Computed values

r2SCAN+rVV10 predicts that PNH3F5 in P2_1/c, No. 14 has a ΔH_f of -1.99 eV/atom.